With BEEF-vdW, we obtain for BaMgCu₂P₂ (space group P3̄m1, trigonal) (+0.5% biaxial strain in the (11-20) plane) a D(E) averaged from about 0.2 eV below to about 0.2 eV above EF of 0.079 states/eV per atom, an elastic strain energy of 0.384 meV atom⁻¹ and a mean in-plane normal stress in the tension-positive convention of 0.661 GPa.